First-principles data

r²SCAN+rVV10 run on rhombohedral Ba3FeUSe6 (barium iron uranium selenide) in R-3c finished: ab-plane effective electron mass = 5.4 mₑ, electron effective mass along the c axis = 1.4 mₑ